{"compound": "tetragonal Co₃MnN₄", "space_group": "I4̄2m, no. 121", "method": "DFT-r2SCAN", "optical reflectivity R at 450 nm [%]": 56, "optical reflectivity R at 550 nm [%]": 56, "optical reflectivity R at 633 nm [%]": 57, "optical reflectivity R at 650 nm [%]": 58}
{"compound": "tetragonal YPd₇Ge₂", "space_group": "I4/mmm, no. 139", "method": "DFT-r2SCAN", "optical reflectivity R at 450 nm [%]": 52, "optical reflectivity R at 550 nm [%]": 56, "optical reflectivity R at 633 nm [%]": 53, "optical reflectivity R at 650 nm [%]": 53}
{"compound": "monoclinic SrAu₁₁Sn", "space_group": "C2/m, no. 12", "method": "DFT-r2SCAN", "optical reflectivity R at 450 nm [%]": 52, "optical reflectivity R at 550 nm [%]": 66, "optical reflectivity R at 633 nm [%]": 70, "optical reflectivity R at 650 nm [%]": 71}
{"compound": "orthorhombic Mg₃Al₂", "space_group": "Cmmm, no. 65", "method": "DFT-r2SCAN", "optical reflectivity R at 450 nm [%]": 86, "optical reflectivity R at 550 nm [%]": 85, "optical reflectivity R at 633 nm [%]": 85, "optical reflectivity R at 650 nm [%]": 86}
{"compound": "cubic Sr₃CaCu", "space_group": "Pm3̄m, no. 221", "method": "DFT-r2SCAN", "optical reflectivity R at 450 nm [%]": 53, "optical reflectivity R at 550 nm [%]": 69, "optical reflectivity R at 633 nm [%]": 75, "optical reflectivity R at 650 nm [%]": 74}
{"compound": "Zr4CrZn3", "space_group": "P4/mmm", "method": "DFT-r2SCAN", "optical reflectivity R at 450 nm [%]": 52, "optical reflectivity R at 550 nm [%]": 52, "optical reflectivity R at 633 nm [%]": 53, "optical reflectivity R at 650 nm [%]": 53}
{"compound": "CuAu5Al4", "space_group": "Immm", "method": "DFT-r2SCAN", "optical reflectivity R at 450 nm [%]": 63, "optical reflectivity R at 550 nm [%]": 67, "optical reflectivity R at 633 nm [%]": 66, "optical reflectivity R at 650 nm [%]": 66}
{"compound": "hexagonal Nb₄AuSnC₂", "space_group": "P6̄m2, no. 187", "method": "DFT-r2SCAN", "optical reflectivity R at 450 nm [%]": 50, "optical reflectivity R at 550 nm [%]": 48, "optical reflectivity R at 633 nm [%]": 53, "optical reflectivity R at 650 nm [%]": 55}
{"compound": "monoclinic RhCu₅", "space_group": "C2/m, no. 12", "method": "DFT-r2SCAN", "optical reflectivity R at 450 nm [%]": 60, "optical reflectivity R at 550 nm [%]": 63, "optical reflectivity R at 633 nm [%]": 66, "optical reflectivity R at 650 nm [%]": 66}
{"compound": "monoclinic CaAgSn₂S₄", "space_group": "P2/m, no. 10", "method": "DFT-r2SCAN", "optical reflectivity R at 450 nm [%]": 28, "optical reflectivity R at 550 nm [%]": 29, "optical reflectivity R at 633 nm [%]": 32, "optical reflectivity R at 650 nm [%]": 33}
{"compound": "tetragonal La₂ScZn₃Ga₄", "space_group": "P4̄m2, no. 115", "method": "DFT-r2SCAN", "optical reflectivity R at 450 nm [%]": 55, "optical reflectivity R at 550 nm [%]": 57, "optical reflectivity R at 633 nm [%]": 61, "optical reflectivity R at 650 nm [%]": 61}
{"compound": "Ta3MoMn2", "space_group": "P4/mmm", "method": "DFT-r2SCAN", "optical reflectivity R at 450 nm [%]": 59, "optical reflectivity R at 550 nm [%]": 59, "optical reflectivity R at 633 nm [%]": 58, "optical reflectivity R at 650 nm [%]": 58}
{"compound": "ScMgPdGa", "space_group": "F-43m", "method": "DFT-r2SCAN", "optical reflectivity R at 450 nm [%]": 28, "optical reflectivity R at 550 nm [%]": 41, "optical reflectivity R at 633 nm [%]": 55, "optical reflectivity R at 650 nm [%]": 58}
{"compound": "orthorhombic LiRh₃", "space_group": "Imm2, no. 44", "method": "DFT-r2SCAN", "optical reflectivity R at 450 nm [%]": 73, "optical reflectivity R at 550 nm [%]": 74, "optical reflectivity R at 633 nm [%]": 74, "optical reflectivity R at 650 nm [%]": 74}
{"compound": "tetragonal Sr₂NiReO₆", "space_group": "I4/m, no. 87", "method": "r2SCAN+U", "optical reflectivity R at 450 nm [%]": 19, "optical reflectivity R at 550 nm [%]": 18, "optical reflectivity R at 633 nm [%]": 16, "optical reflectivity R at 650 nm [%]": 15}
{"compound": "tetragonal Mg₂PtAg", "space_group": "P4/mmm, no. 123", "method": "DFT-r2SCAN", "optical reflectivity R at 450 nm [%]": 69, "optical reflectivity R at 550 nm [%]": 67, "optical reflectivity R at 633 nm [%]": 76, "optical reflectivity R at 650 nm [%]": 78}
{"compound": "tetragonal dimolybdenum boride", "method": "DFT-r2SCAN", "optical reflectivity R at 450 nm [%]": 52, "optical reflectivity R at 550 nm [%]": 56, "optical reflectivity R at 633 nm [%]": 55, "optical reflectivity R at 650 nm [%]": 55}
{"compound": "hexagonal RhPtSn", "space_group": "P6₃/mmc, no. 194", "method": "DFT-r2SCAN", "optical reflectivity R at 450 nm [%]": 43, "optical reflectivity R at 550 nm [%]": 47, "optical reflectivity R at 633 nm [%]": 50, "optical reflectivity R at 650 nm [%]": 51}
{"compound": "tetragonal CaRhGe", "space_group": "P4/nmm, no. 129", "method": "DFT-r2SCAN", "optical reflectivity R at 450 nm [%]": 38, "optical reflectivity R at 550 nm [%]": 50, "optical reflectivity R at 633 nm [%]": 48, "optical reflectivity R at 650 nm [%]": 48}
{"compound": "tetragonal HfFePt₂", "space_group": "P4/mmm, no. 123", "method": "DFT-r2SCAN", "optical reflectivity R at 450 nm [%]": 56, "optical reflectivity R at 550 nm [%]": 55, "optical reflectivity R at 633 nm [%]": 57, "optical reflectivity R at 650 nm [%]": 56}
{"compound": "monoclinic Au₃AlBi₂", "space_group": "Pm, no. 6", "method": "DFT-r2SCAN", "optical reflectivity R at 450 nm [%]": 73, "optical reflectivity R at 550 nm [%]": 74, "optical reflectivity R at 633 nm [%]": 73, "optical reflectivity R at 650 nm [%]": 72}
{"compound": "U2N3", "space_group": "Ia-3", "method": "DFT-r2SCAN", "optical reflectivity R at 450 nm [%]": 33, "optical reflectivity R at 550 nm [%]": 28, "optical reflectivity R at 633 nm [%]": 25, "optical reflectivity R at 650 nm [%]": 23}
{"compound": "tetragonal Ta₂NbAl", "space_group": "P4/mmm, no. 123", "method": "DFT-r2SCAN", "optical reflectivity R at 450 nm [%]": 60, "optical reflectivity R at 550 nm [%]": 59, "optical reflectivity R at 633 nm [%]": 57, "optical reflectivity R at 650 nm [%]": 57}
{"compound": "cubic FeRhIrZn", "space_group": "F4̄3m, no. 216", "method": "DFT-r2SCAN", "optical reflectivity R at 450 nm [%]": 63, "optical reflectivity R at 550 nm [%]": 61, "optical reflectivity R at 633 nm [%]": 61, "optical reflectivity R at 650 nm [%]": 60}